First-principles data

DFT (r2SCAN) predicts that Ni2Cu3In5 [Cm] has a mass density of 8.808 g/cm^3, a mean nearest-neighbor separation of 2.626 Å, a cell parameter a of 12.79 Å, a b of 4.337 Å, a c-axis lattice parameter of 7.267 Å and a lattice parameter β (conventional cell) of 124.4 °. hybrid DFT (HSE06) predicts that a Hf substitutional on Ti (Hf_{Ti}) in Ti2WAl [Fm-3m] (1 in 16) has a D(E) averaged from about 0.4 eV below to about 0.4 eV above EF of 0.502 states/eV per atom. DFT (r2SCAN) gives ordered TaNiGe0.5Si0.5 (110) [Pmc2_1] (9.8 Å film) a workfunction of 5.08 eV. DFT-PBEsol predicts that Ni2Se3 (0001) [R-3c] (7.8 Å film) has a D(E) averaged from about 0.4 eV below to about 0.4 eV above EF of 0.694 states/eV per atom. DFT-PBEsol predicts that MnNi2 (001) [I4_1/amd] (10.8 Å film) has a D(E) averaged from about 0.2 eV below to about 0.2 eV above EF of 1.028 states/eV per atom, a spin polarization near EF of 35.09 % and a largest local spin magnetic moment μ_spin of 3.667 Bohr magnetons. r2SCAN+D3(BJ) predicts that a sheet of CaMgP2Se6 [R3] (4 layers) has a conduction-band effective mass of 0.47 m_e. DFT (r2SCAN) gives K2LiBP2 [C2/m] a GH of 12.58 GPa, an aggregate Young's modulus Y (VRH) of 32.14 GPa, a Poisson's ratio from the Hill-averaged bulk and shear moduli of 0.278, a speed of sound (longitudinal, polycrystalline) of 4.791 km s⁻¹, a transverse elastic wave velocity in the polycrystal of 2.658 km s⁻¹ and a Debye temperature derived from elastic moduli of 303.3 K. r2SCAN+D3(BJ) predicts that Al2TeSeS3 [Cm] has an average volume per atom of 24.1 Å^3/atom. hybrid DFT (HSE06) predicts that SrCaAg [I4mm] (remark: doubtful: it includes the strain energy of another functional's geometry) has a formation energy from the elements of -0.15 eV atom⁻¹. DFT-PBEsol predicts that an Ir substitutional on Si (Ir_{Si}) in wurtzite SiC (4.17% Ir) has a net spin magnetization integrated over the cell of 1 Bohr magnetons and a largest local spin magnetic moment μ_spin of 0.223 Bohr magnetons. hybrid DFT (HSE06) gives SrMgPd2Ga (100) [I-4m2] (6.3 Å film) a calculated band-gap energy of 0.00 eV. EV93 predicts that β-tridymite SiO2 [P63/mmc] has a conduction-band effective mass of 0.61 m_e. Experimentally, SiO2 (amorphous) has an electron mass of 0.5 m_e (film, tunnelling effective mass, thermally grown thin oxide, Fowler-Nordheim tunnelling). PBEsol+DMFT gives a neutral vacancy on the O sublattice (v_{O}) (next to 2 V and 1 W) in W2TiVO8 [P2/m] (24-atom cell) (remark: not the ground state) a highest long-lived on-site d-electron moment in the paramagnetic (PM) phase of 2.780 Bohr magnetons and a maximum instantaneous local moment of a d shell of 2.974 Bohr magnetons. HISS gives a neutral Ta-on-Sn antisite in Ti2TaSn [P42/mmc] (32-atom cell) a D(E) averaged from about 0.4 eV below to about 0.4 eV above EF of 0.853 states/eV per atom. DFT (r2SCAN) predicts that MgNiP [P6_3/mmc] has a cell parameter a of 3.730 Å and a c-axis lattice parameter of 7.394 Å. PET-MAD-S 1.6 (machine-learned potential) gives Ti3Cu4Si2 [P-62m] an average volume per atom of 13.5 Å^3/atom. DFT-PBEsol predicts that a Nb substitutional on Sn (Nb_{Sn}) in MgCu2SnTe4 [I-42m] (1 in 4) has a substitution energy E_sub of 1.04 eV. rVV10 predicts that a sheet of Pt3TeSe5 [R3] (1 layer) has a cleaving energy of 0.52 J/m2. DFT-PBEsol gives Ru5Pt4 (100) [I4/mmm] (8.1 Å film) a workfunction of 4.72 eV. DFT-PBEsol gives a Pd substitutional on Al (Pd_{Al}) (next to 5 Al and 6 Cu) in eta2-AlCu (1 in 15) a D(E) averaged from about 0.4 eV below to about 0.4 eV above EF of 0.230 states/eV per atom. DFT-PBEsol gives TaNb3Ni4Si4 [Pm] a K0 of 227 GPa. r2SCAN+D3(BJ) gives ordered Hf0.2Ti0.8S0.8Se1.2 [P3m1] a cell parameter a of 3.531 Å and a c-axis lattice parameter of 29.68 Å. hybrid DFT (HSE06) gives Ta2Ir2Au [P4/mbm] an elastic stiffness c33 of 431.7 GPa, an elastic stiffness c44 of 97.87 GPa and a Poisson's ratio from the Hill-averaged bulk and shear moduli of 0.347. optB88-vdW predicts that a Mo substitutional on Sn (Mo_{Sn}) in Cu3Au-type Pt3Sn (1 in 8) (remark: doubtful: it includes the strain energy of another functional's geometry) has a substitution energy E_sub of 0.94 eV. DFT (r2SCAN) gives a neutral S vacancy (site 2 of 2) in Y8SiSe3S4 [R-3m] (32-atom cell, from the pure elements) a formation energy of 4.90 eV. DFT-PBEsol predicts that Ni4ZnAl (100) [C2/m] (11.5 Å film) has a surface energy per unit area of 2.49 J/m2. DFT-PBEsol gives a neutral vacancy on the Zr sublattice (V_{Zr}) in Zr2ZnGa3 [R-3m] (24-atom cell, from the pure elements) a formation energy of 2.43 eV. DFT-PBEsol predicts that a neutral H interstitial in YPt9Ga2 [P4/mmm] (24-atom cell) has a D(E) averaged from about 0.4 eV below to about 0.4 eV above EF of 0.503 states/eV per atom. PET-OMAD-S (machine-learned potential) predicts that a neutral vacancy on the Ag sublattice (V_{Ag}) (site 4 of 4) in Ag7Cu2 [C2/m] (27-atom cell, Cu-rich) has a formation energy of 1.10 eV. HSE12s gives HgC4N2H4Br2 (100) [C2/m] (6.0 Å film) a calculated band-gap energy of 3.04 eV. DFT (r2SCAN) gives Hf3Nb2Mo3C4 [P3m1] a formation energy from the elements of -0.26 eV atom⁻¹. DFT-PBEsol gives a (110) film of NbO (about 10 Å thick) a cell parameter a of 4.190 Å, a b of 5.926 Å, a mean nearest-neighbor separation of 2.011 Å and a thickness t measured between outermost atomic centres of 8.546 Å.